First-principles data

Formula & Symmetry & System & Functional & Remark & Result \\
\hline
hexagonal Ru & #194 & interstitial N paired with Ti substituting for Ru, separated by 1.98 Å, 4 host atoms adjacent to both, 5 Ru around N, 96-site supercell & PBEsol on rescaled r2SCAN geometries & not checked against measurements & binding energy (positive if they attract) 0.924 eV \\
elementary step MoBr4(ads) + H(ads) → MoBr3(ads) + HBr(ads) on the Si-terminated (110) surface of Mo5Si3 & - & - & RPBE//rev-vdW-DF2 & this method puts whole depositions too far uphill & reaction energy (each species adsorbed separately) -0.15 eV \\
H-capped Si(111) (one H per first-layer Si) functionalized with 7.8 I per nm² by displacement of H & - & recoil ejection of I from the surface, PKA: outermost I with 1 I–Si bond to the surface, direction: outward normal, cell: 1.15 nm², temperature: 0 K & r2SCAN molecular dynamics & this method missed its lab check on differences between elements' cohesive energies & threshold recoil energy 3.18 eV; ratio of the threshold recoil energy to the frozen-atom removal energy 1.34 \\
Ti2AlC & P63/mmc & Cr on Ti's site & PBEsol on r2SCAN geometries & not checked against measurements & solution energy (against bulk Cr and bulk Ti) 1.18 eV \\